Simulation summary

gas-phase reaction Al(CH3CH(CH2)CH3)2Cl → AlH(CH3CH(CH2)CH3)Cl + CH3C(CH2)CH3 by optB88-vdW//PBE0-D3(BJ) (remark: the same calculation in ωB97M-V missed its lab check on main-group barriers; the saddle lies below the separated products) => enthalpy of activation at 298 K for a single step 90.9 kJ mol⁻¹
the gas-phase reaction Hf(CH3O)3Cp + Si(NH2)4 → Hf(NHSi(NH2)3)(CH3O)2Cp + CH3OH, second reactant: a molecular model of an amino group; surface modeled: silicon nitride by r2SCAN-D4//ωB97X-D3(BJ) (remark: not checked against measurements; the saddle lies below the separated products; another of the model's groups binds in the highest saddle, which may lie too low) => ΔH‡(298 K) relative to separated reactants on the singlet surface -8.8 kJ mol⁻¹
the gas-phase reaction Ru(CH2CHCH2)2(cod) → Ru(cyclo[CH2CH2CHCHCH2CHCHCH])(CH2CHCH2) + CH3CHCH2, cod: 1,5-cyclooctadiene by r2SCAN-D4//PBE0-D3(BJ) (remark: the same calculation in ωB97M-V missed its lab check on main-group barriers) => enthalpy of activation at 298 K for a single step 239.8 kJ mol⁻¹
the gas-phase reaction GaMe2(NEtMe) → GaMe2(NHMe) + C2H4 by r2SCAN-D4//PBE0-D3(BJ) (remark: not checked against measurements) => ΔH‡ (298 K), one step 272.6 kJ mol⁻¹